First-principles data

GaAu<sub>4</sub>Sb (P-1, #2) by r2SCAN meta-GGA -> theoretical energy band gap 0.00 eV